DFT results

Compound  Theory  Remark  Static dielectric constant
amorphous As45Ga16Se39  DFT-r2SCAN  a learned potential made the glass  13.9
non-crystalline HfO2–Lu2O3 (69.3 mol% HfO2, 30.7 mol% Lu2O3)  DFT-r2SCAN  a learned potential made the glass  17.0
non-crystalline HfO2–GeO2–Ta2O5 (43.9 mol% HfO2, 40.5 mol% GeO2, 15.6 mol% Ta2O5)  DFT-r2SCAN  a learned potential made the glass  13.2
non-crystalline HfO2–SiO2–Al2O3 (58 mol% HfO2, 38.3 mol% SiO2, 3.6 mol% Al2O3)  DFT-r2SCAN  a learned potential made the glass  10.3